DFT results

Q: What does DD-RSH-CAM give for a Bi atom occupying a P lattice site (BiP) in zinc blende AlP?
A: The shortest Bi–Al bond length, q = +1 is 2.62 Å, the off-center distance of the Bi dopant, charge state +1 is 0.09 Å, the shortest Bi–Al bond length, q = 0 is 2.58 Å and the off-center distance of the Bi dopant, charge state 0 is 0.00 Å.